{"compound": "MoCl4 on Al/Mo(321) at an Al precoverage of 5.4 atoms/nm²", "system": "1.11 nm² cell", "method": "r2SCAN+rVV10//rev-vdW-DF2", "remark": "the same calculation in rev-vdW-DF2 missed its lab check on clean surfaces; it may split as it lands; an adsorbed state may be short-lived", "ΔE_ads relative to the clean surface (positive = weaker adsorption) [eV]": 1.65}
{"compound": "CH3CH2O adsorbed on Rh(111) precovered with 1.9 acac per nm²", "system": "1.57 nm² cell, acac: acetylacetonate", "method": "optB88-vdW//rev-vdW-DF2", "remark": "the same calculation in rev-vdW-DF2 missed its lab check on clean surfaces; the clean surface's cell may differ in width", "ΔE_ads relative to the clean surface (positive = weaker adsorption) [eV]": 0.08}